Calculations on thortveitite-type Mg₂As₂O₇ (ε_[010] = +2%, uniaxial) with HSE06+BSE yield a lowest direct exciton binding energy of 0.758 eV, a lowest dipole-allowed exciton energy of 4.582 eV, an energy at which optical absorption first reaches 10 per micrometre of 4.460 eV, a power reflection coefficient at 589 nm of 8.658 % and an index of refraction at 589 nm of 1.834.

Calculations on CAuClSe (Cmcm) (under biaxial strain of -1.5% in the (010) plane) with HSE06+BSE yield a lowest direct exciton binding energy of 1.160 eV and a lowest dipole-allowed exciton energy of 2.124 eV.

Calculations on MoF₆ (P-31m) (P = 2 GPa) with HSE06+BSE yield a lowest direct exciton binding energy of 3.831 eV and a lowest dipole-allowed exciton energy of 3.476 eV.

With HSE06+BSE, we obtain for BaHfN2O8 (P-3) a lowest direct exciton binding energy of 1.249 eV, a lowest dipole-allowed exciton energy of 5.012 eV and a BSE refractive index at 589 nm of 1.904.

With HSE06+BSE, we obtain for Na₄AlGaF₁₀ (C2/m) a lowest direct exciton binding energy of 2.260 eV, a lowest dipole-allowed exciton energy of 6.431 eV, an energy at which optical absorption first reaches 10 per micrometre of 6.315 eV, a power reflection coefficient at 589 nm of 2.982 % and an index of refraction at 589 nm of 1.417.

With HSE06+BSE, we obtain for C₁₀H₆Ga₂F₄N₄ (C2/m) (ε_[001] = -1.5%, uniaxial) a lowest direct exciton binding energy of 1.425 eV, a lowest dipole-allowed exciton energy of 3.626 eV and a BSE refractive index at 589 nm of 1.841.

Calculations on C₈H₆Se₂ (P2₁/c) (P = 2 GPa) with HSE06+BSE yield a lowest direct exciton binding energy of 0.681 eV and a lowest dipole-allowed exciton energy of 2.589 eV.

With HSE06+BSE, we obtain for HBr3 (P21/m) a lowest direct exciton binding energy of 1.193 eV and a lowest dipole-allowed exciton energy of 0.861 eV.

With HSE06+BSE, we obtain for CuC₆F₅ (Cmcm) a lowest direct exciton binding energy of 1.452 eV, a lowest dipole-allowed exciton energy of 2.691 eV and a BSE refractive index at 589 nm of 2.012.

With HSE06+BSE, we obtain for dreyerite (BiVO₄) a lowest direct exciton binding energy of 0.485 eV, a lowest dipole-allowed exciton energy of 3.376 eV and a BSE refractive index at 589 nm of 2.446. In the lab, BiVO4 (phase not stated) shows a refractive index of 2.45 (single crystal, at 670 nm, mean refractive index).

Calculations on hafnon (HfSiO₄) (ε_[001] = +0.5%, uniaxial) with HSE06+BSE yield a lowest direct exciton binding energy of 1.009 eV, a lowest dipole-allowed exciton energy of 6.614 eV and a BSE refractive index at 589 nm of 2.020.

With G0W0+BSE, we obtain for La₄Y₃AlO₁₂ (P-1) (remark: doubtful) a lowest direct exciton binding energy of 0.673 eV, a lowest dipole-allowed exciton energy of 6.120 eV and a BSE refractive index at 589 nm of 2.036.

Calculations on SrNb₂O₆ (P-31m) (under biaxial strain of -1.6% in the (0001) plane) with HSE06+BSE yield a lowest direct exciton binding energy of 0.969 eV, a lowest dipole-allowed exciton energy of 4.502 eV and a BSE refractive index at 589 nm of 2.192.

With HSE06+BSE, we obtain for AlSiO₃ (P-31m) (ε_[1-100] = -1%, uniaxial) (remark: doubtful: the reference from which the result counts may be unsound) a lowest direct exciton binding energy of 1.336 eV.

With HSE06+BSE, we obtain for R-Nb₂O₅ (C2/m) a lowest direct exciton binding energy of 0.992 eV and a BSE refractive index at 589 nm of 2.244. When Nb2O5 (B, C2/c) is measured, the refractive index is 2.64 (at 632.8 nm).

With HSE06+BSE, we obtain for Rb₂CaH₄ (I4/mmm) a lowest direct exciton binding energy of 1.089 eV, a lowest dipole-allowed exciton energy of 3.342 eV and a BSE refractive index at 589 nm of 1.975.

Calculations on MoH₃F₃ (R3m) (P = 8 GPa) with G0W0+BSE yield a lowest direct exciton binding energy of 2.184 eV, a lowest dipole-allowed exciton energy of 3.322 eV and a BSE refractive index at 589 nm of 2.093.

Calculations on BaSeF₆ (C2) with HSE06+BSE yield a lowest direct exciton binding energy of 1.744 eV, a lowest dipole-allowed exciton energy of 4.090 eV, an energy at which optical absorption first reaches 10 per micrometre of 3.981 eV, a power reflection coefficient at 589 nm of 8.420 % and an index of refraction at 589 nm of 1.818.

Calculations on Fr2AsOF5 (I4mm) (at 4.5 GPa) with HSE06+BSE yield a lowest direct exciton binding energy of 2.259 eV, a lowest dipole-allowed exciton energy of 3.109 eV and a BSE refractive index at 589 nm of 1.647.

With HSE06+BSE, we obtain for CH₄N₂Se (P-42₁m) a lowest direct exciton binding energy of 2.161 eV and a lowest dipole-allowed exciton energy of 3.491 eV.

Calculations on scheelite-type SrZnF₄ ((100)-plane biaxial strain: +1.5%, cell clamped out of plane) with HSE06+BSE yield a lowest direct exciton binding energy of 1.668 eV, a lowest dipole-allowed exciton energy of 5.781 eV, an energy at which optical absorption first reaches 10 per micrometre of 5.647 eV, a power reflection coefficient at 589 nm of 4.155 % and an index of refraction at 589 nm of 1.512. Experiment gives unstrained SrZnF4 (I41/a) a refractive index of 1.455 (at 589 nm).

With HSE06+BSE, we obtain for XeF₂ (I4/mmm) (ε_[001] = -1.5%, uniaxial) a lowest direct exciton binding energy of 3.485 eV and a lowest dipole-allowed exciton energy of 2.795 eV.

With HSE06+BSE, we obtain for Rb₂LaReN₄ (I-4) (P = 0.5 GPa) (remark: doubtful) a lowest direct exciton binding energy of 0.544 eV and a lowest dipole-allowed exciton energy of 2.526 eV.

With HSE06+BSE, we obtain for Al₂Te₂ClBr (Cm) a lowest direct exciton binding energy of 0.921 eV.